Simulation summary

At the ωB97M-V/SMD//B3LYP-D4 level, the intermediate in the aqueous cleavage of the Al-O bond of AlCl2(H2O)-OAl(OH)2(H2O) (a cluster model of Al2O3) by H2O2 (keeping its O-O bond) (3 further explicit waters, etchant at 1 mol/L, a path on which the metal first binds the new group; at this point: with the bond whole and a new group other than water on the metal) shows a WBI(Al–O_leaving) of 0.38, an IAO charge on the central Al atom of 1.21 e and a leaving O atom charge (IAO) of -0.89 e.